Computed values

Within DFT-r2SCAN, the (010) surface of Mg4La2IrRh [Amm2] (8.3 Å film) is found to have a work function of 3.2 eV.
Within DFT-PBEsol, a ScZr3Cu4(110) slab [P4/mmm] (4.5-Å-thick slab) is found to have a work function of 3.5 eV.
Within DFT-PBEsol, a NbRh(100) slab [Pmma] (6.8-Å-thick slab) is found to have a work function of 4.7 eV.
a Cu3Au-type Mn3Sb(111) slab (6.5-Å-thick slab) was studied in DFT (LDA), where its work function equals 4.3 eV.
Within DFT-r2SCAN, a Hf2TiC2(001) slab [C2/m] (17.6-Å-thick slab) is found to have a work function of 2.8 eV.
Within DFT-r2SCAN, a BaPdSbO6(11-20) slab [P312] (7.9-Å-thick slab) is found to have a work function of 6.6 eV.
Within BEEF-vdW, a ScPtNiGa(11-20) slab [P-6m2] (4.1-Å-thick slab) is found to have a work function of 4.5 eV.
a NiCu2Sn4(10-11) slab [R-3m] (10.8-Å-thick slab) was studied in DFT-PBEsol, where its work function equals 4.3 eV.
Within r²SCAN+SOC, a Rh5In6(001) slab [Immm] (20.3-Å-thick slab) is found to have a work function of 4.5 eV.
Within DFT-r2SCAN, a ScAlGe(001) slab [I4/mmm] (13.7-Å-thick slab) is found to have a work function of 3.4 eV.
Within DFT-r2SCAN, an Ag13In2(100) slab [P-1] (9.9-Å-thick slab) is found to have a work function of 4.2 eV.
Within DFT-PBEsol, the (100) surface of UVC2 [Pnma] (8.3 Å film) is found to have a work function of 3.5 eV.
Within GAM, an AgCu4(110) slab [I4/mmm] (5.6-Å-thick slab) is found to have a work function of 4.3 eV.
Within BEEF-vdW, a Mg3La2Co2(100) slab [C2/m] (5.0-Å-thick slab) is found to have a work function of 2.9 eV.
Within DFT-r2SCAN, the (100) surface of Fe4Pd4Ni5 [I4/m] (9.4 Å film) is found to have a work function of 4.5 eV.
Within rVV10, a nanosheet of SnMoSe4 [Cm] (2-layer slab) is found to have a work function of 5.5 eV.